Simulation summary

MoGa2Al [I4/mmm] / PBEsol+DMFT / largest local d moment surviving at long times in the paramagnet 0.395 μ_B / largest instantaneous d-electron local moment 1.755 μ_B / quasiparticle mass enhancement factor m*/m_b 1.270
Sn2V2CGe3 [Pmm2] / PBEsol+DMFT / largest local d moment surviving at long times in the paramagnet 0.947 μ_B / largest instantaneous d-electron local moment 2.199 μ_B / quasiparticle mass enhancement factor m*/m_b 1.480
inverse perovskite Ti3InN, under biaxial strain of +1% in the (001) plane / PBEsol+DMFT / largest local d moment surviving at long times in the paramagnet 0.290 μ_B / largest instantaneous d-electron local moment 1.629 μ_B / quasiparticle mass enhancement factor m*/m_b 1.349
TiN [R3m] / PBEsol+DMFT / largest local d moment surviving at long times in the paramagnet 0.041 μ_B / largest instantaneous d-electron local moment 1.444 μ_B / quasiparticle mass enhancement factor m*/m_b 1.152
PdAg2I6 [P-31m] / PBEsol+DMFT / largest local d moment surviving at long times in the paramagnet 0.038 μ_B / largest instantaneous d-electron local moment 0.778 μ_B / quasiparticle mass enhancement factor m*/m_b 1.011
orthorhombic nickel germanide [Pnma] / PBEsol+DMFT / largest local d moment surviving at long times in the paramagnet 0.028 μ_B / largest instantaneous d-electron local moment 0.986 μ_B / quasiparticle mass enhancement factor m*/m_b 1.157
L12 CrPd3 / PBEsol+DMFT (remark: not the ground state) / largest local d moment surviving at long times in the paramagnet 4.283 μ_B / largest instantaneous d-electron local moment 4.379 μ_B
PdSnS4 [C2/m] / PBEsol+DMFT / largest local d moment surviving at long times in the paramagnet 0.026 μ_B / largest instantaneous d-electron local moment 0.993 μ_B
Ti2Ag [I4/mmm] / PBEsol+DMFT / largest local d moment surviving at long times in the paramagnet 0.110 μ_B / largest instantaneous d-electron local moment 1.679 μ_B / quasiparticle mass enhancement factor m*/m_b 1.179
ZrTi2O [Imma] / PBEsol+DMFT / largest local d moment surviving at long times in the paramagnet 0.100 μ_B / largest instantaneous d-electron local moment 1.605 μ_B / quasiparticle mass enhancement factor m*/m_b 1.174
D022 VNi3 / PBEsol+DMFT / largest local d moment surviving at long times in the paramagnet 0.266 μ_B / largest instantaneous d-electron local moment 1.908 μ_B / quasiparticle mass enhancement factor m*/m_b 1.413
Ti2AlN [P63/mmc], +1.12% shear strain between [0001] and [11-20] / PBEsol+DMFT / largest local d moment surviving at long times in the paramagnet 0.075 μ_B / largest instantaneous d-electron local moment 1.553 μ_B / quasiparticle mass enhancement factor m*/m_b 1.164
ZnCrF6 [R-3], under uniaxial strain of +2.4% in the [0001] direction, other dimensions fixed / PBEsol+DMFT / largest local d moment surviving at long times in the paramagnet 1.970 μ_B / largest instantaneous d-electron local moment 2.209 μ_B
Ta2WRu [Fm-3m] / PBEsol+DMFT / largest local d moment surviving at long times in the paramagnet 0.045 μ_B / largest instantaneous d-electron local moment 1.506 μ_B / quasiparticle mass enhancement factor m*/m_b 1.035
YScPtPd [F-43m] / PBEsol+DMFT / largest local d moment surviving at long times in the paramagnet 0.000 μ_B / largest instantaneous d-electron local moment 0.733 μ_B / quasiparticle mass enhancement factor m*/m_b 1.004
Zr3MnO [Pm-3m], uniaxially strained by -2% along [110] / PBEsol+DMFT / largest local d moment surviving at long times in the paramagnet 3.557 μ_B / largest instantaneous d-electron local moment 3.717 μ_B